| Formula | Case | Method | Remark | Result |
|---|---|---|---|---|
| Au substitutional at the S site of freestanding single-layer 1T-HfS2 | - | HSE06 | a carrier spreads over the cell; such sites, shapes and spins missed their lab check | net spin moment (charge 0) 1 μB; distance from the Au atom to its nearest neighbour, Hf (charge 0) 2.85 Å; Bader charge of the Au atom (charge 0) -0.58 e |
| H interstitial near the Al2O3/4H-SiC(0001) interface | 1.2 Å into the amorphous Al2O3 from interface 1, the Si face, (0001), of 4H-SiC against Al2O3, bonded to 1 O at charge +1, bonded to 2 Al at charge -1 | HSE06 | one site in one model | net spin moment (charge state +1) 0.00 μB; length of the H atom's shortest bond, to O (charge state +1) 0.971 Å; intrinsic atomic orbital (IAO) charge of the H atom (charge state +1) 0.42 e |
| a Si dangling bond (backed by three Si) near the interface of SiO2 on Si(001) (model 3) | 0.9 Å into the Si from interface 2 | HSE06 | one site in one model | net spin moment (charge state +1) 0.00 μB; length of the Si atom's shortest bond, to Si (charge state +1) 2.312 Å; intrinsic atomic orbital (IAO) charge of the Si atom (charge state +1) 0.26 e |
| O vacancy with 2 N replacing 2 neighboring O near the a-SiO2/a-InGaZnO4 interface (model 2) | 0.5 Å into the a-InGaZnO4 from interface 1 | HSE06 | one site in one model | net spin moment (charge state +3) 1 μB; largest Hirshfeld spin of one atom, on N (charge state +3) 0.80 μB |